{"formula": "Ge2N2O", "sg": "Cmc21", "case": "-2.4% biaxial strain in the (100) plane", "xc": "LDA", "mean electron mass [electron masses]": 0.33}